First-principles data

Crystal	Space group	Case	Theory	Result
CaZn3Ga	I4mm, no. 107	(100) facet, 8.3 Å film	SCAN+rVV10	workfunction 3.56 eV
AgCu3	-	thin film exposing the (110) face, about 8 Å thick ({100} on the underlying cubic axes), with Rh for the outermost Ag	HSE06	calculated E_gap 0.00 eV